Q: What does HSE06 give for zinc substituting for hafnium near the interface of amorphous HfO2 on amorphous In3GaZn2O8 (at a depth of 5.8 Å in amorphous HfO2 from interface 2, 6-fold coordinated by O) (remark: one site in one model; a metastable level; this method missed its lab check; includes rebonding)?
A: The vertical trap level ET − EV(a-In3GaZn2O8) for charge -1 → -2 is 2.62 eV, the ionic relaxation energy in charge state -2 after a vertical transition from charge state -1 is 1.45 eV and the configuration coordinate displacement ΔQ for the -1/-2 transition is 7.0 amu^½ Å.

Q: What does HSE06 give for V_O near the a-Al2O3/a-In3GaZn2O8 interface (at a depth of 3.2 Å in amorphous Al2O3 from interface 2, 3-fold coordinated by Al) (remark: one site in one model; one charge is only metastable; this method missed its lab check; includes rebonding)?
A: The vertical trap level ET − EV(a-In3GaZn2O8) for charge 0 → +1 is 1.08 eV, the ionic relaxation energy in charge state +1 after a vertical transition from charge state 0 is 1.70 eV and the configuration coordinate displacement ΔQ for the +1/0 transition is 9.5 amu^½ Å.